Formula & Symmetry & Case & Method & Remark & Result & lab value \\
\hline
Ga2Ni4Nd2Ca & C2/m, #12 & - & MACE-MPA-0 (machine-learned potential) & - & VRH shear modulus G 29.85 GPa; Young's modulus E in the Hill approximation 79.23 GPa; maximum zone-centre vibrational frequency of the computational cell 245.4 cm⁻¹; ν_VRH 0.327; polycrystalline longitudinal sound velocity 4.146 km s⁻¹; polycrystalline transverse sound velocity 2.101 km s⁻¹ & - \\
full-Heusler Co2MnGe & - & Ga on the Mn site, 1 of 8 replaced & optB86b-vdW & - & average DOS within approximately ±0.4 eV of the Fermi level 0.420 states/eV per atom; net spin magnetization integrated over the cell 36 μ_B; maximum site-projected spin moment 3.001 μ_B & - \\
AuPt2Hf & P4/mmm, #123 & - & HSE06 & - & average DOS within approximately ±0.2 eV of the Fermi level 0.216 states/eV per atom; Fermi velocity averaged over the Fermi surface 8.869 10⁵ m/s & - \\
MnV2Ti2 & I4/mmm, #139 & (101) surface, 11.8 Å slab & WC & - & average DOS within approximately ±0.2 eV of the Fermi level 1.274 states/eV per atom & - \\
NiCo2Ru & P-6m2, #187 & - & HSE06 & doubtful: it includes the strain energy of another functional's geometry & formation energy 0.05 eV atom⁻¹ & - \\
CuScB & Cmcm, #63 & (100) surface, 5.1 Å slab & GAM & doubtful: it includes the strain energy of another functional's geometry & surface energy per unit area 2.19 J m-2 & - \\
TaNiO4 & I4_1md, #109 & (110) surface, 9.3 Å slab & r2SCAN & - & maximum site-projected spin moment 1.002 μ_B & - \\
GaSF & P3m1, #156 & - & HSE06+D3 & - & effective mass of electrons 0.27 m_e & - \\
Bi3PS3 & P2_1/m, #11 & (010) surface, 10.2 Å slab & HSE06 & - & CBM depth below vacuum 4.51 eV & - \\
CoTaGe & F-43m, #216 & Ru on the Co site, 1 of 8 replaced & PBEsol & - & substitution energy 1.54 eV & - \\
Co5Ir2 & R-3m, #166 & (11-20) surface, 5.2 Å slab & PBEsol & - & ⟨dNN⟩ 2.355 angstrom; distance between the top and bottom atomic planes of the slab 3.724 angstrom; shortest interatomic distance 2.308 angstrom & - \\
InCuMg2S4 & I-42m, #121 & (100) surface, 5.6 Å slab & HSEsol & - & calculated Eg (direct) 2.391 eV & - \\
Bi2Ni2TiMg & I-42d, #122 & - & r2SCAN & - & harmonic mean of the directional hole effective masses 0.549 m_e & - \\
Ni3PtFe3Mn & P4mm, #99 & - & SevenNet-0 (machine-learned potential) & without LO-TO splitting & top zone-centre optical mode 322 cm⁻¹ & - \\
PdAu12Ag3 & P4/mmm & neutral Ag vacancy (site 1 of 2), 32-atom cell & r2SCAN & - & average DOS within approximately ±0.4 eV of the Fermi level 0.304 states/eV per atom & - \\
GaAlSSe2 & Cc & (010) surface, 23.0 Å film & HSE12s+SOC & - & CBM depth below vacuum 3.60 eV & - \\
Al4Cu2NiRu & Amm2, #38 & neutral Ni-on-Ru antisite defect, relative to the pure elements, supercell of 32 atoms & PBEsol & - & E_f 0.33 eV & - \\
Pb6STe5 & P-3m1, #164 & Sb on the Pb site (site 2 of 3), 1 of 24 replaced & SevenNet-l3i5 (machine-learned potential) & - & substitution energy 0.79 eV & - \\
fcc Ru & - & (110) surface, 8.0 Å slab & r2SCAN & - & calculated electronic band gap 0.00 eV & bulk Ru (hexagonal, P63/mmc): band gap = 0 eV (a metal, no gap) \\
Ti5Se4 & I4/m & (001) surface, 5.1 Å film & BEEF-vdW & doubtful: it includes the strain energy of another functional's geometry & surface energy per unit area 1.21 J m-2 & - \\
SnZnCu2O4 & Pmm2, #25 & - & LDA & - & average DOS within approximately ±0.4 eV of the Fermi level 0.458 states/eV per atom; maximum site-projected spin moment 0.000 μ_B & - \\
Hf2ZrCu5 & I4/mmm & - & MACE-MPA-0 (machine-learned potential) & - & formation energy -0.12 eV atom⁻¹ & - \\
Sr2Au & Pnnm & neutral Sr vacancy, 24-atom cell & r2SCAN & - & avg. 1NN radial relaxation around the defect (+ outward, − inward) 0.020 angstrom; maximum displacement of a host atom from its unrelaxed position 0.083 angstrom & - \\
Ni2TiHf & P2_1/m, #11 & (010) surface, 4.0 Å slab & LDA & doubtful: it includes the strain energy of another functional's geometry & surface energy per unit area 2.30 J m-2 & - \\